Simulation summary

Formula; Space group; Functional; Remark; Highest Γ-point phonon frequency [cm-1]
zirconium ditelluride; P6₃mc; r2SCAN+D3(BJ); without LO-TO splitting; 223